crystal; symmetry; theory; N(E_F) [per eV per atom]
BaRhSn; P21/c; r2SCAN; 0.51
Am2SrSe4; I-42d, #122; r2SCAN+rVV10; 0.71
PdSbAs2; C2/m, #12; r2SCAN; 0.34
Ir2BaBP; I4mm, #107; r2SCAN; 0.23
ZrInBa2O6; P4/mmm, #123; r2SCAN; 0.48
Zn3Pd2Sr2; C2/m, #12; r2SCAN; 0.44
Zr2PtZn; Amm2; r2SCAN; 0.82
AlIr2TiSr; I-4m2, #119; r2SCAN; 0.49
ZnIn4Ga; I422; r2SCAN; 0.41
Ca2Ni4GaSi3; P-4m2; r2SCAN; 0.57
W3Sc2Si4; Pnma, #62; r2SCAN; 0.30
ScSrAsH2; Cmcm, #63; r2SCAN; 0.005
GaIrSr2; R3m, #160; r2SCAN+rVV10; 0.60
YLa2C6; C2/m, #12; r2SCAN; 0.30
Ga2RhNiY; P4/nmm, #129; r2SCAN; 0.49
Sn3Zr5Te; P6_3/mcm, #193; r2SCAN; 0.32